DFT results

WC-type TaN (+1.2% uniaxial strain along [0001]) was studied in r2SCAN, where its lowest optical-branch frequency at the BZ center (negative for an imaginary mode) equals 519.0 cm^-1.

BN in Fmm2 was studied in LDA, where its lowest optical-branch frequency at the BZ center (negative for an imaginary mode) equals 729.6 cm^-1.

Within r2SCAN, cubic antiperovskite Ba3NAs (remark: doubtful: two programs disagree under PBEsol) is found to have a lowest optical-branch frequency at the BZ center (negative for an imaginary mode) of -187.2 cm^-1.

Within PET-OMat-S (machine-learned potential), CdZn3STe3 in Pm is found to have a lowest optical-branch frequency at the BZ center (negative for an imaginary mode) of 33.43 cm^-1.

Within SevenNet-l3i5+D3(BJ) (machine-learned potential), BiSbO4 in Cmmm (at 12 GPa) is found to have a lowest optical-branch frequency at the BZ center (negative for an imaginary mode) of -71.55 cm^-1.

A freestanding sheet of MoS2 (+0.8% uniaxial strain in its plane, at right angles to a shortest lattice vector) was studied in non-SCC DFTB+LJ (tight binding), where its lowest optical-branch frequency at the BZ center (negative for an imaginary mode) equals 479.2 cm^-1.

hcp Mg in P6_3/mmc (+3% biaxial strain in the (10-10) plane, other dimensions held) was studied in MEAM (force field), where its lowest optical-branch frequency at the BZ center (negative for an imaginary mode) equals 125.8 cm^-1.

MgZn3S4 in P3m1 (+1.5% biaxial strain in the (0001) plane, other dimensions held) was studied in r²SCAN+D3(BJ), where its lowest optical-branch frequency at the BZ center (negative for an imaginary mode) equals 54.46 cm^-1.

Within PET-OMat-S (machine-learned potential), TaMoCo2 in Cmmm (+1.2% shear strain between [001] and [100]) is found to have a lowest optical-branch frequency at the BZ center (negative for an imaginary mode) of 64.06 cm^-1.

Al4PAs3 in Amm2 was studied in SevenNet-l3i5 (machine-learned potential), where its lowest optical-branch frequency at the BZ center (negative for an imaginary mode) equals 74.67 cm^-1.

MgHg4S5 in I-4m2 was studied in MACE-MPA-0 (machine-learned potential), where its lowest optical-branch frequency at the BZ center (negative for an imaginary mode) equals 22.15 cm^-1.

Within r2SCAN, a freestanding sheet of Bi2SSeTe (-1.5% biaxial strain in its plane) is found to have a lowest optical-branch frequency at the BZ center (negative for an imaginary mode) of 40.91 cm^-1.

NiAs-type SnCu in P6_3/mmc (+0.5% uniaxial strain along [0001]) was studied in r2SCAN, where its lowest optical-branch frequency at the BZ center (negative for an imaginary mode) equals 108.0 cm^-1.

wurtzite CuCl in P63mc (+0.5% biaxial strain in the (0001) plane) was studied in SevenNet-l3i5 (machine-learned potential), where its lowest optical-branch frequency at the BZ center (negative for an imaginary mode) equals 31.44 cm^-1.

Within PET-OMAD-S (machine-learned potential), LuGaYN3 in Imm2 is found to have a lowest optical-branch frequency at the BZ center (negative for an imaginary mode) of -160.7 cm^-1.

Within PBE, NaAlSi in P4/nmm (+1% biaxial strain in the (110) plane) is found to have a lowest optical-branch frequency at the BZ center (negative for an imaginary mode) of 96.95 cm^-1.

GeSi5 in P3m1 (at 2 GPa) was studied in PET-OMAD-S (machine-learned potential), where its lowest optical-branch frequency at the BZ center (negative for an imaginary mode) equals 74.41 cm^-1.

Ti4CrAlN2 in P-6m2 was studied in MACE-MPA-0 (machine-learned potential), where its lowest optical-branch frequency at the BZ center (negative for an imaginary mode) equals 85.19 cm^-1.

Within PET-OMat-S (machine-learned potential), MgCoTi2O6 in R3 is found to have a lowest optical-branch frequency at the BZ center (negative for an imaginary mode) of 168.2 cm^-1.

Within PBEsol, Ba2ZnN2 in I4/mmm (-1% biaxial strain in the (100) plane) is found to have a lowest optical-branch frequency at the BZ center (negative for an imaginary mode) of 70.91 cm^-1.

Within GFN1-xTB (tight binding), wurtzite SiC (-1.2% biaxial strain in the (10-10) plane) is found to have a lowest optical-branch frequency at the BZ center (negative for an imaginary mode) of 229.4 cm^-1.

Sc3InN4 in Pm-3m (at 10 GPa) was studied in MACE-MPA-0 (machine-learned potential), where its lowest optical-branch frequency at the BZ center (negative for an imaginary mode) equals 169.0 cm^-1.

Within PBEsol, InBNP in P3m1 is found to have a lowest optical-branch frequency at the BZ center (negative for an imaginary mode) of 126.5 cm^-1.

Hg2STe in R3m was studied in PBEsol, where its lowest optical-branch frequency at the BZ center (negative for an imaginary mode) equals 19.31 cm^-1.

A sheet of SnSb2Te4 was studied in PBEsol, where its lowest optical-branch frequency at the BZ center (negative for an imaginary mode) equals 32.68 cm^-1.

Within LDA, epsilon-FeSi in P2_13 (at 8 GPa) is found to have a lowest optical-branch frequency at the BZ center (negative for an imaginary mode) of 223.6 cm^-1.

dhcp Al in P6_3/mmc (at 6 GPa) was studied in r2SCAN, where its lowest optical-branch frequency at the BZ center (negative for an imaginary mode) equals 113.0 cm^-1.

Within LDA, GaSb3N4 in P-43m is found to have a lowest optical-branch frequency at the BZ center (negative for an imaginary mode) of -225.9 cm^-1.

Within PET-MAD-S 1.6 (machine-learned potential), AgInTe2 in R3m is found to have a lowest optical-branch frequency at the BZ center (negative for an imaginary mode) of 26.94 cm^-1.

CoNi3GeSi3 in Pm was studied in PET-OMat-S (machine-learned potential), where its lowest optical-branch frequency at the BZ center (negative for an imaginary mode) equals 137.1 cm^-1.

Fe2PtNi5 in Pmmm was studied in SevenNet-0 (machine-learned potential), where its lowest optical-branch frequency at the BZ center (negative for an imaginary mode) equals 82.11 cm^-1.

Within MACE-MPA-0 (machine-learned potential), Ir2NiCu3 in P-3m1 is found to have a lowest optical-branch frequency at the BZ center (negative for an imaginary mode) of 52.84 cm^-1.